Calculated properties

Task: estimate the rev-vdW-DF2 result for solid Ga(dmap)2Cl (molecular crystal, sp. gr. P-1, Z(primitive) = 2) (remark: this method missed its lab check on differences between like compounds; melting and decomposition are ignored; this method overstates metal-organics' vapor pressures, on average over tenfold; this functional's sublimation energies depend on the pseudopotentials).
Answer: log10 of the vapor pressure in Pa (25 °C) -2.8, log10 of the vapor pressure in Pa (75 °C) 0.0, log10 of the vapor pressure in Pa (125 °C) 2.0, log10 of the vapor pressure in Pa (175 °C) 3.6 and sublimation temperature at a vapor pressure of 1 Torr 401 K

Q: What does r²SCAN-D4//rev-vdW-DF2 give for solid Cu(C5H2F7N2)2 (C5H2F7N2 has SMILES N=C(C(F)=C([NH-])C(F)(F)F)C(F)(F)F) (molecular crystal, space group P21/c, 2 formula units per primitive cell) (remark: the same calculation in rev-vdW-DF2 missed its lab check on differences between like compounds; melting and decomposition are ignored; this method overstates metal-organics' vapor pressures, on average over tenfold)?
A: The log10 of the vapor pressure in Pa (25 °C) is -3.8, the log10 of the vapor pressure in Pa (50 °C) is -2.1, the log10 of the vapor pressure in Pa (100 °C) is 0.7, the log10 of the vapor pressure in Pa (150 °C) is 2.8 and the sublimation temperature at a vapor pressure of 1 Torr is 407 K.

Task: estimate the r²SCAN+rVV10//rev-vdW-DF2 result for solid Al2(C6H11O)2Cl4 (C6H11O has SMILES [O-]C1CCCCC1) (molecular crystal, sp. gr. P-1, Z(primitive) = 1) (remark: the same calculation in rev-vdW-DF2 missed its lab check on differences between like compounds; melting and decomposition are ignored).
Answer: log10 of the vapor pressure in Pa (25 °C) -6.8, log10 of the vapor pressure in Pa (150 °C) 0.5, log10 of the vapor pressure in Pa (200 °C) 2.3, log10 of the vapor pressure in Pa (250 °C) 3.7 and sublimation temperature at a vapor pressure of 1 Torr 468 K

Task: estimate the rev-vdW-DF2 result for solid C4H14N2Si2 (SMILES CN(C)N1[SiH2]CC[SiH2]1) (molecular crystal, sp. gr. P21/c, Z(primitive) = 4) (remark: this method missed its lab check on differences between like compounds; melting and decomposition are ignored; this functional's sublimation energies depend on the pseudopotentials).
Answer: log10 of the vapor pressure in Pa (-50 °C) -1.2, log10 of the vapor pressure in Pa (0 °C) 1.9, log10 of the vapor pressure in Pa (25 °C) 3.1, log10 of the vapor pressure in Pa (50 °C) 4.1 and sublimation temperature at a vapor pressure of 1 Torr 277 K

Task: estimate the r²SCAN-D4//rev-vdW-DF2 result for Yb(C5H5)3(s) (crystallizing as discrete molecules in P212121, with Z = 4 for the primitive cell) (remark: the same calculation in rev-vdW-DF2 missed its lab check on differences between like compounds; melting and decomposition are ignored; this method overstates metal-organics' vapor pressures, on average over tenfold).
Answer: log10 of the vapor pressure in Pa (25 °C) -2.3, log10 of the vapor pressure in Pa (125 °C) 2.1, log10 of the vapor pressure in Pa (175 °C) 3.6, log10 of the vapor pressure in Pa (225 °C) 4.8 and sublimation temperature at a vapor pressure of 1 Torr 398 K

Q: What does rev-vdW-DF2 give for solid In(C5H10NOS)(Et)2 (C5H10NOS has SMILES CCN(CC)C(=O)[S-]) (molecules joined by long bonds, space group P21/c, 4 formula units per primitive cell) (remark: this method missed its lab check on differences between like compounds; melting and decomposition are ignored; this method overstates metal-organics' vapor pressures, on average over tenfold; this functional's sublimation energies depend on the pseudopotentials)?
A: The log10 of the vapor pressure in Pa (25 °C) is -2.6, the log10 of the vapor pressure in Pa (50 °C) is -0.9, the log10 of the vapor pressure in Pa (100 °C) is 1.7, the log10 of the vapor pressure in Pa (150 °C) is 3.7 and the sublimation temperature at a vapor pressure of 1 Torr is 382 K.

Q: What does r²SCAN+rVV10//rev-vdW-DF2 give for WOCl4(s) (chain structure, space group I4, 1 formula unit per primitive cell) (remark: the same calculation in rev-vdW-DF2 missed its lab check on differences between like compounds; melting and decomposition are ignored)?
A: The log10 of the vapor pressure in Pa (25 °C) is -3.0, the log10 of the vapor pressure in Pa (75 °C) is -0.3, the log10 of the vapor pressure in Pa (125 °C) is 1.6, the log10 of the vapor pressure in Pa (175 °C) is 3.1 and the sublimation temperature at a vapor pressure of 1 Torr is 413 K.

Task: estimate the PBE0-D4//rev-vdW-DF2 result for solid Zn2(C7H16NO)2(Et)2 (C7H16NO has SMILES CN(C)CCC(C)(C)[O-]) (molecular crystal, sp. gr. P21/c, Z(primitive) = 2) (remark: the same calculation in rev-vdW-DF2 missed its lab check on differences between like compounds; melting and decomposition are ignored; this method overstates metal-organics' vapor pressures, on average over tenfold).
Answer: log10 of the vapor pressure in Pa (25 °C) 0.0, log10 of the vapor pressure in Pa (100 °C) 3.6, log10 of the vapor pressure in Pa (150 °C) 5.3, log10 of the vapor pressure in Pa (200 °C) 6.6 and sublimation temperature at a vapor pressure of 1 Torr 338 K

Q: What does PBE0-D4//rev-vdW-DF2 give for solid Ru(C5Me5)(C5H7N2) (C5H7N2 has SMILES Cc1cc(C)[n-]n1) (crystallizing as discrete molecules in P212121, with Z = 4 for the primitive cell) (remark: the same calculation in rev-vdW-DF2 missed its lab check on differences between like compounds; melting and decomposition are ignored; this method overstates metal-organics' vapor pressures, on average over tenfold; a very soft mode may overstate the entropy and pressure)?
A: The log10 of the vapor pressure in Pa (25 °C) is -0.3, the log10 of the vapor pressure in Pa (75 °C) is 2.2, the log10 of the vapor pressure in Pa (125 °C) is 4.1, the log10 of the vapor pressure in Pa (175 °C) is 5.5 and the sublimation temperature at a vapor pressure of 1 Torr is 346 K.

Task: estimate the r²SCAN+rVV10//rev-vdW-DF2 result for NbOCl3(s) (polymeric chains, space group P-421m, 4 formula units in the primitive cell) (remark: the same calculation in rev-vdW-DF2 missed its lab check on differences between like compounds; melting and decomposition are ignored; the crystal's vibrations may need more k-points).
Answer: log10 of the vapor pressure in Pa (25 °C) -6.8, log10 of the vapor pressure in Pa (125 °C) -1.2, log10 of the vapor pressure in Pa (175 °C) 0.6, log10 of the vapor pressure in Pa (225 °C) 2.1 and sublimation temperature at a vapor pressure of 1 Torr 500 K

Task: estimate the rev-vdW-DF2 result for solid C6H16F4N2Si (SMILES C[N+]1(C)CC[N+](C)(C)[Si-2]1(F)(F)(F)F) (molecular crystal, space group P21, 2 formula units per primitive cell) (remark: this method missed its lab check on differences between like compounds; melting and decomposition are ignored; this functional's sublimation energies depend on the pseudopotentials).
Answer: log10 of the vapor pressure in Pa (25 °C) -6.0, log10 of the vapor pressure in Pa (150 °C) 0.3, log10 of the vapor pressure in Pa (200 °C) 1.8, log10 of the vapor pressure in Pa (250 °C) 3.1 and sublimation temperature at a vapor pressure of 1 Torr 483 K

Task: estimate the r²SCAN+rVV10//rev-vdW-DF2 result for BF3(s) (molecular crystal, sp. gr. P-1, Z(primitive) = 8) (remark: the same calculation in rev-vdW-DF2 missed its lab check on differences between like compounds; melting and decomposition are ignored).
Answer: log10 of the vapor pressure in Pa (-200 °C) -12.3, log10 of the vapor pressure in Pa (-150 °C) -2.0, log10 of the vapor pressure in Pa (-100 °C) 2.2, log10 of the vapor pressure in Pa (25 °C) 6.5 and sublimation temperature at a vapor pressure of 1 Torr 172 K